Q: What does r²SCAN give for Ti3Mo3Al2 (R32)?
A: The bulk modulus is 168 GPa.

Q: What does GGA-PBEsol give for Co₆WTa (P6̄m2, hexagonal)?
A: The bulk modulus is 295 GPa.

Task: estimate the GGA-PBEsol result for B2 AuY.
Answer: bulk modulus 96 GPa

Task: estimate the GGA-PBEsol result for CuLi₃ (Pm3̄m, cubic).
Answer: bulk modulus 28 GPa